At the HSE06@PBE level, Al2Ga3InAs6 [C2] (strained +3.6% in shear between [001] and [010]) shows a calculated band-gap energy of 1.03 eV.
At the LDA level, beta-manganese monoboride shows a net spin moment of 0.79 μB per atom. Experimentally, it has a saturation moment per atom of 0.96 μB (0 K).